| formula | case | method | remark | result |
|---|---|---|---|---|
| bare C54 TiSi2(001) surface | tetrakis(dimethylamido)hafnium adsorbed on a full inhibitor layer of bis(dimethylamino)dimethylsilane (bound by SiMe2(NMe2)2 → SiC4H12N* + C2H6N*; 1.3 per nm²), less one molecule per cell,, supercell area of 1.57 nm² | transition-state theory on rev-vdW-DF2//r²SCAN+rVV10 | not checked against measurements; the slab has a lower form; with estimated vibrations | Arrhenius Ea for molecular desorption at 250 °C 2.84 eV; decadic logarithm of the molecular desorption rate constant in s⁻¹ at 150 °C -9.7; decadic logarithm of the molecular desorption rate constant in s⁻¹ at 250 °C -3.3; decadic logarithm of the molecular desorption rate constant in s⁻¹ at 350 °C 1.1 |
| clean Ru(0001) | bis(ethylcyclopentadienyl)ruthenium adsorbed on a full inhibitor layer of (dimethylamino)trimethylsilane (bound by SiMe3(NMe2) → SiC5H14N* + ½ H2; 1.9 per nm²), less one molecule per cell,, supercell area of 1.57 nm² | transition-state theory on optB88-vdW//r²SCAN+rVV10 | not checked against measurements; with estimated vibrations | Arrhenius Ea for molecular desorption at 250 °C 1.13 eV; decadic logarithm of the molecular desorption rate constant in s⁻¹ at 150 °C 5.0; decadic logarithm of the molecular desorption rate constant in s⁻¹ at 250 °C 7.6; decadic logarithm of the molecular desorption rate constant in s⁻¹ at 350 °C 9.3 |
| amorphous HfO2 with 6.7 OH per nm² | butanoic acid adsorbed, 1.19 nm² cell | transition-state theory on HSE06-D3(BJ)//r²SCAN+rVV10 | not checked against measurements; one patch of a glass that a learned potential made | Arrhenius Ea for molecular desorption at 250 °C 1.53 eV; decadic logarithm of the molecular desorption rate constant in s⁻¹ at 150 °C 0.3; decadic logarithm of the molecular desorption rate constant in s⁻¹ at 250 °C 3.7; decadic logarithm of the molecular desorption rate constant in s⁻¹ at 350 °C 6.1; decadic logarithm of the molecular desorption rate constant in s⁻¹ at 450 °C 7.8 |
| β-Si3N4(0001) with 6.0 OH/nm² and 6.0 NH/nm² | HfCl4 adsorbed on a full inhibitor layer of bis(dimethylamino)dimethylsilane (bound by SiMe2(NMe2)2 + H* → SiC4H12N* + C2H7N; 2.0 per nm²), supercell area of 1.50 nm² | transition-state theory on ωB97M-V//r²SCAN+rVV10 | not checked against measurements; the slab has a lower form; with estimated vibrations | Arrhenius Ea for molecular desorption at 250 °C 0.95 eV; decadic logarithm of the molecular desorption rate constant in s⁻¹ at 150 °C 6.8; decadic logarithm of the molecular desorption rate constant in s⁻¹ at 250 °C 8.9; decadic logarithm of the molecular desorption rate constant in s⁻¹ at 350 °C 10.4 |
| amorphous SiO2 with 4.1 OH per nm² | tricarbonyl(trimethylenemethane)ruthenium adsorbed on a full inhibitor layer of 1,2,4-triazole (bound by triazole + OH* → C2H2N3* + H2O; 3.4 per nm²), less one molecule per cell,, 1.45 nm² cell | transition-state theory on rev-vdW-DF2//r²SCAN+rVV10 | not checked against measurements; one patch of a glass that a learned potential made; the slab has a lower form; with estimated vibrations | Arrhenius Ea for molecular desorption at 250 °C 0.49 eV; decadic logarithm of the molecular desorption rate constant in s⁻¹ at 150 °C 11.6; decadic logarithm of the molecular desorption rate constant in s⁻¹ at 250 °C 12.8 |
| bare TiN(100) slab | bis(ethylcyclopentadienyl)ruthenium adsorbed on a full inhibitor layer of HCOOH (bound by HCOOH → CHO2* + ½ H2; 5.6 per nm²), supercell area of 1.78 nm² | transition-state theory on rev-vdW-DF2//r²SCAN+rVV10 | not checked against measurements; with estimated vibrations | Arrhenius Ea for molecular desorption at 250 °C 0.59 eV; decadic logarithm of the molecular desorption rate constant in s⁻¹ at 150 °C 11.1; decadic logarithm of the molecular desorption rate constant in s⁻¹ at 250 °C 12.5 |
| amorphous TiO2 surface bearing 4.1 OH groups per nm² | acetylacetone (enol) adsorbed, supercell area of 1.46 nm² | transition-state theory on optB88-vdW//r²SCAN+rVV10 | not checked against measurements; one patch of a glass that a learned potential made | Arrhenius Ea for molecular desorption at 250 °C 1.10 eV; decadic logarithm of the molecular desorption rate constant in s⁻¹ at 150 °C 5.3; decadic logarithm of the molecular desorption rate constant in s⁻¹ at 250 °C 7.9; decadic logarithm of the molecular desorption rate constant in s⁻¹ at 350 °C 9.5; decadic logarithm of the molecular desorption rate constant in s⁻¹ at 450 °C 10.7 |
| amorphous Ta2O5 with 4.7 OH per nm² | dichlorobis(cyclopentadienyl)hafnium adsorbed, 1.27 nm² cell | transition-state theory on r²SCAN+rVV10 | not checked against measurements; one patch of a glass that a learned potential made; the slab has a lower form | Arrhenius Ea for molecular desorption at 250 °C 1.37 eV; log10 A (s⁻¹), molecular desorption, 250 °C 18.3; decadic logarithm of the molecular desorption rate constant in s⁻¹ at 150 °C 2.0; decadic logarithm of the molecular desorption rate constant in s⁻¹ at 250 °C 5.1; decadic logarithm of the molecular desorption rate constant in s⁻¹ at 350 °C 7.2; decadic logarithm of the molecular desorption rate constant in s⁻¹ at 450 °C 8.7 |
| clean W(110) | tetrakis(dimethylamido)hafnium adsorbed on a full inhibitor layer of benzotriazole (bound by benzotriazole → C6H5N3*; 2.0 per nm²), less one molecule per cell,, supercell area of 1.48 nm² | transition-state theory on rev-vdW-DF2//r²SCAN+rVV10 | not checked against measurements; with estimated vibrations | Arrhenius Ea for molecular desorption at 250 °C 1.91 eV; decadic logarithm of the molecular desorption rate constant in s⁻¹ at 150 °C 1.0; decadic logarithm of the molecular desorption rate constant in s⁻¹ at 250 °C 5.3; decadic logarithm of the molecular desorption rate constant in s⁻¹ at 350 °C 8.2 |
| amorphous Al2O3 surface bearing 7.2 OH groups per nm² | tricarbonyl(cycloheptatriene)molybdenum adsorbed on a full inhibitor layer of ethanol (bound by EtOH + OH* → C2H5O* + H2O; 5.4 per nm²), less one molecule per cell,, supercell area of 1.11 nm² | transition-state theory on ωB97M-V//r²SCAN+rVV10 | not checked against measurements; one patch of a glass that a learned potential made; the slab has a lower form; with estimated vibrations | Arrhenius Ea for molecular desorption at 250 °C 0.97 eV; decadic logarithm of the molecular desorption rate constant in s⁻¹ at 150 °C 7.7; decadic logarithm of the molecular desorption rate constant in s⁻¹ at 250 °C 9.9; decadic logarithm of the molecular desorption rate constant in s⁻¹ at 350 °C 11.4 |
| native copper oxide modeled as Cu2O(100) with 5.6 bridging OH nm⁻² | bis(cyclopentadienyl)dimethylhafnium adsorbed, supercell area of 1.43 nm² | transition-state theory on rev-vdW-DF2//r²SCAN+rVV10 | not checked against measurements | Arrhenius Ea for molecular desorption at 250 °C 0.65 eV; decadic logarithm of the molecular desorption rate constant in s⁻¹ at 150 °C 9.8; decadic logarithm of the molecular desorption rate constant in s⁻¹ at 250 °C 11.3; decadic logarithm of the molecular desorption rate constant in s⁻¹ at 350 °C 12.2; decadic logarithm of the molecular desorption rate constant in s⁻¹ at 450 °C 12.9 |
| amorphous WO3 with 4.1 OH/nm² (model of the native oxide on W) | tetrakis(ethylmethylamido)hafnium adsorbed, supercell area of 1.46 nm² | transition-state theory on optB88-vdW//r²SCAN+rVV10 | not checked against measurements; one patch of a glass that a learned potential made | Arrhenius Ea for molecular desorption at 250 °C 1.89 eV; decadic logarithm of the molecular desorption rate constant in s⁻¹ at 150 °C -0.6; decadic logarithm of the molecular desorption rate constant in s⁻¹ at 250 °C 3.8; decadic logarithm of the molecular desorption rate constant in s⁻¹ at 350 °C 6.7; decadic logarithm of the molecular desorption rate constant in s⁻¹ at 450 °C 8.7 |